Computed values

We ran PBEsol on IrNiAg3Pt2 in Cm and found that its mean atomic volume is 14.9 Å^3/atom.